DFT results

| formula | case | functional | remark | log10 of the uptake selectivity for Mo(110) over SiO2 (ratio of rates) at 150 °C |
|---|---|---|---|---|
| clean (110) surface of molybdenum in comparison with amorphous SiO2 bearing 4.1 OH per square nanometer | initial uptake of tricarbonyl(cycloheptatriene)molybdenum after the inhibitor pyridine (100 Pa; a full layer wherever it stays), precursor supplied at 10 Pa | transition-state theory on r2SCAN+rVV10 (no better than guessing on published processes) | this method missed its lab check on sticking probabilities; first steps on ideal surfaces, not a film's selectivity; one patch of a glass that a learned potential made; the slab has a lower form; this approach missed its lab check on selectivity; uptake on Mo(110) is rough; uptake on SiO2 may be too low | -29.3 |